Calculated properties

## Y2Al3N5 (Immm)
DFT (PBEsol) results
volume per atom: 11.0 Å³/atom

## WSTe (#160), +2.25% [0001]/[1-100] shear strain
PBE0@PBE results
calculated energy band gap: 1.50 eV